{"compound": "CrNbVN3", "space_group": "P-62c, no. 190", "method": "PBE", "density of states within about 0.4 eV of the Fermi level [states/eV per atom]": 0.402, "spin polarisation near the Fermi level [%]": 48.71, "largest spin moment on one atom [μB]": 1.478, "energy relative to the P-6 order [meV/atom]": -3.942}
{"compound": "HfZr2NbO8", "space_group": "P-4m2", "method": "PBE", "lattice constant a [Å]": 3.600, "lattice constant c [Å]": 10.43, "density [g/cm³]": 7.149, "mean distance to the nearest neighbour [Å]": 2.065, "shortest distance from Zr to its first shell of neighbours [Å]": 2.075, "longest distance from Zr to its first shell of neighbours [Å]": 2.076}
{"compound": "NbPF", "space_group": "Cmmm", "method": "PW91", "calculated band gap [eV]": 0.00}
{"compound": "Cu2InAlO4", "space_group": "C2/m, no. 12", "method": "PBE+U", "remark": "doubtful", "hole mass (harmonic mean over directions) [m_e]": 2.708}
{"compound": "Ta5VN6", "space_group": "P-6, no. 174", "system": "uniaxially strained by +1% along [1-100], zero transverse strain", "method": "rev-vdW-DF2", "density of states within about 0.4 eV of the Fermi level [states/eV per atom]": 0.177}
{"compound": "3C-SiC", "space_group": "F-43m", "method": "PBEsol", "calculated smallest direct gap [eV]": 4.656, "experiment": "smallest direct gap = 6.0 eV (3C, 298 K)"}
{"compound": "TaNb7N8", "space_group": "Pmm2, no. 25", "method": "r2SCAN", "lattice constant a [Å]": 2.970, "lattice constant b [Å]": 5.591, "lattice constant c [Å]": 10.27, "density [g/cm³]": 9.188, "mean distance to the nearest neighbour [Å]": 2.206, "shortest distance from Ta to its first shell of neighbours [Å]": 2.194}
{"compound": "Co3Sn3Si", "space_group": "Cm, no. 8", "method": "r2SCAN", "lattice constant a [Å]": 12.18, "lattice constant b [Å]": 3.798, "lattice constant c [Å]": 5.384, "density [g/cm³]": 8.011, "mean distance to the nearest neighbour [Å]": 2.397, "β of the conventional cell [°]": 111.0}